{"compound": "Si3C", "space_group": "P-4m2", "system": "+1.2% biaxial strain in the (001) plane", "method": "DFT (PBEsol)", "lowest q = 0 optical phonon frequency ν_opt (minus sign if imaginary) [1/cm]": 180.4}
{"compound": "Li5Cl4Br", "space_group": "I4/mmm", "method": "PET-OMat-S (machine-learned potential)", "lowest q = 0 optical phonon frequency ν_opt (minus sign if imaginary) [1/cm]": 64.82}
{"compound": "Hg2STe", "space_group": "P4/mmm", "system": "cell parameters taken from Eu2STe", "method": "DFT (PBE)", "lowest q = 0 optical phonon frequency ν_opt (minus sign if imaginary) [1/cm]": -91.08}
{"compound": "KAgBr2", "space_group": "P-3m1", "system": "-1.5% (0001) biaxial strain", "method": "DFT (PBEsol)", "lowest q = 0 optical phonon frequency ν_opt (minus sign if imaginary) [1/cm]": 65.78, "average ε_∞": 3.900, "directionally averaged long-wavelength refractive index": 1.975, "extraordinary minus ordinary refractive index": -0.086}
{"compound": "cubic perovskite CsCdF3", "system": "+3% (111) biaxial strain", "method": "DFT (PBE)", "lowest q = 0 optical phonon frequency ν_opt (minus sign if imaginary) [1/cm]": 59.90, "average ε_∞": 2.595, "directionally averaged long-wavelength refractive index": 1.611, "extraordinary minus ordinary refractive index": -0.005}
{"compound": "Ca3Al", "space_group": "Fm-3m", "method": "DFT (PBEsol)", "lowest q = 0 optical phonon frequency ν_opt (minus sign if imaginary) [1/cm]": 126.0}
{"compound": "SrCaTi2O6", "space_group": "I-42m", "system": "-3.6% biaxial strain in the (001) plane, other dimensions held", "method": "r2SCAN+D3(BJ)-ATM", "lowest q = 0 optical phonon frequency ν_opt (minus sign if imaginary) [1/cm]": 83.86, "average ε_∞": 5.598, "directionally averaged long-wavelength refractive index": 2.366, "extraordinary minus ordinary refractive index": -0.020}
{"compound": "CaCuGaP2", "space_group": "I-4m2", "method": "WC", "lowest q = 0 optical phonon frequency ν_opt (minus sign if imaginary) [1/cm]": 93.06}
{"compound": "ScAl2BP4", "space_group": "P3m1", "method": "PET-MAD-S 1.6 (machine-learned potential)", "lowest q = 0 optical phonon frequency ν_opt (minus sign if imaginary) [1/cm]": -27.08}
{"compound": "Pd3Au3Sb2", "space_group": "R-3m", "method": "MACE-MPA-0 (machine-learned potential)", "lowest q = 0 optical phonon frequency ν_opt (minus sign if imaginary) [1/cm]": 30.11}
{"compound": "Al4P3As", "space_group": "Amm2", "system": "ε_biax = +2% in the (001) plane, all other strains zero", "method": "DFT (PBE)", "lowest q = 0 optical phonon frequency ν_opt (minus sign if imaginary) [1/cm]": 92.42, "average ε_∞": 8.599, "directionally averaged long-wavelength refractive index": 2.932}
{"compound": "alpha-RbAlF4", "space_group": "P4/mbm", "method": "DFT (PBE)", "lowest q = 0 optical phonon frequency ν_opt (minus sign if imaginary) [1/cm]": 38.25, "average ε_∞": 2.044, "directionally averaged long-wavelength refractive index": 1.430, "extraordinary minus ordinary refractive index": -0.012}